Computed values

crystal & symmetry & case & theory & remark & result \\
\hline
Mg2SSe & R3m & neutral O interstitial, 32-atom cell & HSE06@PBE & - & computed widest gap in the density of states around E$_{F}$ 3.351 eV; computed electronic gap between occupied and empty levels 3.351 eV \\
SnGe$_{4}$STe$_{4}$ & Cm, monoclinic & neutral Ge-on-Te antisite defect (site 1 of 4), 30-site supercell & RPBE & doubtful & computed widest gap in the density of states around E$_{F}$ 0.622 eV \\